DFT results

1. low-density amorphous InGaZnO4 (4.75 g/cm³), Zn atom (bonded to 4 O; 2.53 Å from the defect) at interstitial H (charge -1; as a hydroxyl; nearest metals Ga at 2.4 Å, Ga at 2.5 Å, Zn at 2.5 Å, Zn at 3.2 Å and In at 3.4 Å): r2SCAN (remark: not checked against measurements; a learned potential made the glass; metals trap two of the electrons, and in HSE06 such forms are almost never as stable as charge +1; includes a lasting rearrangement of the glass; without the cell's charged background, about 0.2 eV higher per unit of positive charge; with the core hole its sign may differ) initial-state Zn 1s core-level binding energy shift relative to the Zn average in the defect-free film 0.71 eV, initial-state zinc 1s core-electron binding energy minus that of the same atom without the defect 0.56 eV